diamond (C), H_i-C_i pair, total spin moment of 0 μB in the +1 charge state and 1 μB in the 0 charge state by r2SCAN + one-dimensional multiphonon theory with HSE06 coupling (remark: other routes probably dominate; such values missed their lab check badly, and real capture can be far faster) → hole-capture cross section of the 0 charge state at 300 K, direct multiphonon process 2.6e-18 cm²
amorphous In-Ga mixed oxide with a molar In-to-Ga ratio of 1:5, In atom (with a share of the trapped electrons; neighbours O at 2.09, 2.20 and 2.21 Å; nearest metal In at 2.80 Å; 2.71 Å from the defect) at interstitial H (charge -1; as a hydroxyl; nearest metals Ga at 2.3 Å, Ga at 2.6 Å, In at 2.7 Å, Ga at 2.8 Å and Ga at 3.1 Å) by DFT-r2SCAN (remark: such values missed their lab check, which had only other elements; a learned potential made the glass; metals trap two of the electrons, and in HSE06 such forms are almost never as stable as charge +1) → C_Q (e²qQ/h) of ¹¹⁵In -308 MHz, quadrupolar asymmetry parameter η_Q 0.30